DFT results

1. Ag4 Bi4 Ca1 Pb3 (Cm): PBEsol mean interatomic distance between calcium and its 14 nearest neighbouring atoms 3.487 Å, mean interatomic distance between lead and its 14 nearest neighbouring atoms 3.503 Å
2. Sr7CaMg2Zn6 (Fmm2): r2SCAN mean interatomic distance between calcium and its 14 nearest neighbouring atoms 3.569 Å
3. Sr2Ca2MgZn3 (Fmmm): r2SCAN mean interatomic distance between calcium and its 14 nearest neighbouring atoms 3.552 Å